First-principles data

Compound, Symmetry, System, Method, Remark, Result
amorphous InGaZnO4, -, "H atom (neighbours Ga at 1.63 Å (which has 3 O), Zn at 1.84 Å (4 O); nearest O at 2.60 and 2.67 Å) at an O vacancy holding one H (charge +1; as H on metal; the missing O was bonded to 1 In, 1 Ga and 1 Zn; nearest metals Zn at 2.0 Å, Ga at 2.0 Å, In at 2.5 Å, Ga at 2.7 Å and Ga at 3.1 Å)", r²SCAN, "such values missed their lab check, which had only other elements; a learned potential made the glass", ²H quadrupole coupling constant C_Q 0.057 MHz; quadrupole asymmetry parameter η 0.47
monoclinic HfO2, #14, "defect pair of interstitial oxygen and interstitial oxygen, charge +2, atom: O with 2 O at 1.47 to 1.51 Å and 2 Hf at 2.29 to 2.54 Å, part of the defect", r²SCAN, -, ground-state partial charge on oxygen from Bader analysis -0.17 e
CoH(PF2) adsorbate on the Al/Co-terminated CoAl(110) facet, -, -, optB88-vdW//rev-vdW-DF2, "the same calculation in rev-vdW-DF2 missed its lab check; some starts fell apart, so it may be short-lived", "E_form using solid Co and HF, PH3 and H2 gases as references -2.06 eV"
MoCl adsorbed on Si-terminated tetragonal MoSi2(112) precovered with 7.3 Si per nm², -, 1.24 nm² cell, rev-vdW-DF2, "the surface itself rearranges; the layer rearranges into a higher form than its reference, and a lower one may exist; the search may have missed a lower arrangement of the layer", net Bader charge of the adsorbate -0.12 e; change in surface work function after adsorption 0.32 eV; maximum harmonic vibrational wavenumber of the adsorbate 303 1/cm
amorphous 1:3:2 indium-gallium-zinc oxide, -, "O atom (neighbours Ga at 1.86 Å (which has 4 O), Ga at 1.88 Å (4 O), Ga at 1.89 Å (4 O)), pristine, quenched model 4, 1 eV broadening, energies calibrated against the measured ZnO peak", r2SCAN with a full core hole, not checked against measurements; a learned potential made the glass, "σ_peak (O K-edge absorption, 1st of 2 peaks) 1.11 Mb; O K-edge XAS intensity at the top of peak 2 of 2 (as a cross section) 1.36 Mb"
AlHF2 adsorbed on Al/Ni-terminated NiAl(110), -, -, detailed balance with unit sticking on optB88-vdW//rev-vdW-DF2, the same calculation in rev-vdW-DF2 missed its lab check on binding energies, log10(k_d/s⁻¹) for desorption at 200 °C -1.9; log10(k_d/s⁻¹) for desorption at 300 °C 1.3; log10(k_d/s⁻¹) for desorption at 400 °C 3.6
reaction AlCl* + H* → Al* + HCl* on Al-terminated θ-CuAl2(001), -, -, r2SCAN+rVV10//rev-vdW-DF2, "the same calculation in rev-vdW-DF2 missed its lab check; only an estimate, as no saddle converged; the top lies below the separated reactants or products", E_a relative to separately adsorbed reactants 1.21 eV
gas-phase reaction Zn(OEt)2 + NH3 → Zn(NH2)(OEt) + EtOH, -, -, transition-state theory on CCSD(T)//PBE0-D3(BJ), not checked against measurements; the saddle lies below the separated products; the reactants first form a complex; the barrier from the reactants' complex may be much higher, base-10 logarithm of the per-molecule reaction rate in s⁻¹ at 200 °C and p(co-reactant) = 100 Pa 3.3; base-10 logarithm of the per-molecule reaction rate in s⁻¹ at 300 °C and p(co-reactant) = 100 Pa 3.1; base-10 logarithm of the per-molecule reaction rate in s⁻¹ at 400 °C and p(co-reactant) = 100 Pa 3.1
CsCl-structure RhAl(110) / 7-plane Ti-terminated rock-salt TiN(111) / CsCl-structure RhAl(110), -, "films in order from the bottom, supercell of 6/10/6 surface cells, strained ≤ 1.7% to match, close-packed rows of each film at 19° then 19° to those of the film below", PBEsol + Landauer transport, the same calculation in r2SCAN missed its lab check on sharp joins of pure metals; an idealized interface, RA 7.49 fΩ m²; mean electron reflection probability 75.6 %; Landauer G/A 0.1010 ×10¹⁵ S/m²
formation of HCO* and OH* from HCOOH* on rhodium (111) precovered with CO at an areal density of 6.0 × 10¹⁴ cm⁻², -, simulation cell of 1.01 nm² in the surface plane, optB88-vdW//rev-vdW-DF2, "the same calculation in rev-vdW-DF2 missed its lab check on clean surfaces' barriers; the barrier may be too high, as the path starts above the reactants' lowest state; any barrier to entering the layer is left out", TS energy vs. gas-phase reactant -0.33 eV
CO2* → CO* + O* on the Si-terminated NiSi2(111) surface, -, -, harmonic transition-state theory on RPBE//rev-vdW-DF2, "the reactant is unbound in this method, so this means little", log10 of the forward rate constant in s⁻¹ at 200 °C 9.3; log10 of the forward rate constant in s⁻¹ at 300 °C 10.3; log10 of the forward rate constant in s⁻¹ at 400 °C 10.9
amorphous In-Ga-Zn oxide (In:Ga:Zn = 2:2:1), -, "O atom (bonded to 2 Ga and 2 Zn; 3.89 Å from the defect) at interstitial H (charge +1; as a hydroxyl; nearest metals Ga at 2.3 Å, Ga at 2.5 Å, Zn at 2.6 Å, In at 2.7 Å and Zn at 3.2 Å)", HSE06 on r2SCAN geometries, such values missed their lab check; a learned potential made the glass, nuclear quadrupole coupling constant C_Q of ¹⁷O -3.31 MHz
dissociative electron capture by gaseous SiOBr to give SiO + Br⁻, -, -, PBE0-D3(BJ)//ωB97X-D3(BJ), not checked against measurements, thermochemical onset at 0 K -1.80 eV
the reaction H2* → 2 H* on Ir(111) precovered with 16.5 Si per nm², -, 1.03 nm² cell, harmonic transition-state theory on RPBE//rev-vdW-DF2, the layer has a lower arrangement that the search missed; the layer is metastable, base-10 logarithm of the per-site reverse rate constant in s⁻¹ at 300 °C and unit coverages -2.3; log10 of the probability of reaction per surface impingement from the gas at 300 °C -8.2
the reaction HMe-amd* → Me-amd* + H* on Co/Si-terminated CoSi(100), -, "HMe-amd: N,N'-dimethylacetamidine, Me-amd: N,N'-dimethylacetamidinate", rev-vdW-DF2, not checked against measurements, ΔE_r (each adsorbed species calculated separately) -0.46 eV
a-InGaO (In:Ga = 1:5), -, "Ga atom (bonded to 4 O; 3.55 Å from the defect) at an O vacancy holding one H (charge +1; as H on metal; the missing O was bonded to 1 In and 3 Ga; nearest metals Ga at 2.0 Å, In at 2.3 Å, Ga at 2.4 Å, Ga at 2.9 Å and In at 3.6 Å)", r²SCAN, such values missed their lab check; a learned potential made the glass, ⁷¹Ga QCC (C_Q) 19.9 MHz; quadrupole asymmetry parameter η 0.71
parallel bilayer of H-MoTe2 midway between AbA BcB and AbA CaC stacking, -, "2 GPa out-of-plane compression, bottom-to-top site notation, anions capitalized", r2SCAN+rVV10, not checked against measurements, stacking energy (enthalpy) relative to AbA BcB 35.78 meV per unit cell; d_int (distance between the layers' facing atomic planes) 3.427 Å
amorphous TiO2 surface bearing 4.1 OH groups per nm², -, "reaction O-H* + MoCl5 → O-MoCl4* + HCl at a full inhibitor layer of trimethoxy(propyl)silane (bound by Si(nPr)(OMe)3 + H* → SiC5H13O2* + CH4O; 2.0 per nm²), lateral cell area: 1.46 nm²", rev-vdW-DF2//r2SCAN+rVV10, "not checked against measurements; from a constrained structure, not a true saddle; one patch of a glass that a learned potential made", "TS energy relative to separated reactants 0.07 eV; ΔE‡ (from the adsorbed state) 0.76 eV; TS energy on the inhibited surface relative to that on the uninhibited surface, each at its best site 0.78 eV"
dissociative electron attachment to gas-phase RuCl(CO)3 yielding Ru(CO)3⁻ + Cl, -, -, r2SCAN-D4//ωB97X-D3(BJ), not checked against measurements, thermochemical onset at 0 K 1.49 eV
vacuum-separated ZrO2 (110) slab containing 2 cation planes and constructed from the nonpolar orthorhombic structure (space group Pbcn), -, "clean slab with symmetry constraints, indexed to a 5.0 × 5.6 × 5.2 Å bulk cell", HSE06 on r2SCAN+rVV10 geometries, this method missed its lab check; the Pbcn crystal isn't quite a minimum; keeps its phase only while its symmetry is held; the k-mesh can miss a band edge, ionization energy (IE) from the bulk VBM to the mean vacuum level of the two faces 7.40 eV
Ti(HCl)CpN adsorbed on N/Ti-terminated TiN(100), -, -, r2SCAN+rVV10//rev-vdW-DF2, "the same calculation in rev-vdW-DF2 missed its lab check; some starts fell apart, so it may be short-lived", "energy of formation from Ti(s), CH4(g), HCl(g), NH3(g) and H2(g) 8.20 eV"
SiH2(NMe2)2 adsorbed on bare Mo(110), -, "coverage 0.89 per nm², intact", r2SCAN+rVV10, -, net Bader charge of the adsorbate -0.59 e; Φ(with adsorbate) − Φ(without adsorbate) -0.99 eV
amorphous Al2O3 surface bearing 7.2 OH groups per nm², -, "reaction [C5HF6O2]* + MoO2Cl2 → Cl* + [C5HF6O2]MoO2Cl at a full inhibitor layer of hexafluoroacetylacetone (enol) (bound by Hhfac + OH* → C5HO2F6* + H2O; 2.7 per nm²), less one molecule per cell,, 1.11 nm² supercell, gas pressure 10 Pa", transition-state theory on HSE06-D3(BJ)//r2SCAN+rVV10, "not checked against measurements; from a constrained structure, not a true saddle; one patch of a glass that a learned potential made; the constraint may raise the top; the products lie above the transition state; the slab has a lower form; with estimated vibrations", log10 of the rate constant from the adsorbed state in s⁻¹ at 400 °C 2.7
the gas-phase dissociative ionization e⁻ + IrF(NH2) → Ir(NH2) + F⁺ + 2 e⁻, -, -, CCSD(T)//ωB97X-D3(BJ), not checked against measurements; a ground state's spin is unsure, thermochemical onset at 0 K 22.08 eV